r²SCAN+rVV10 run on ThLaCaB3N6 [P-1, No. 2] finished: incompressibility = 145 GPa